Computed values

* wurtzite ZnO in P63mc, #186, Ag_Zn-Li_Zn pair, charge 0, spin 1, about Cs symmetry, nucleus: Zn with 4 O at 1.92 to 2.01 Å, 3.34 Å from the atom with the most spin, mean of 2 alike: HSE06 (remark: the isotropic part lacks core polarization) a_iso(⁶⁷Zn) -4.92 MHz, b(⁶⁷Zn) (hyperfine convention A∥ = a + 2b) -0.57 MHz
* wurtzite AlN in P63mc, #186, Zn_Al-V_Al pair, charge 0, spin 1, about Cs symmetry, nucleus: Zn with 4 N at 1.98 to 2.04 Å, part of the defect, 3.16 Å from the atom with the most spin: HSE06 (remark: the ground state is unsure; may be spin-contaminated; the isotropic part lacks core polarization) a_iso(⁶⁷Zn) 10.2 MHz, b(⁶⁷Zn) (hyperfine convention A∥ = a + 2b) 1.09 MHz